crystal & symmetry & system & theory & substitution energy [eV] \\
\hline
cubic SnCu₄Ag & F-43m, no. 216 & lead replacing tin, 1 out of 4 & DFT (PBEsol) & 0.6 \\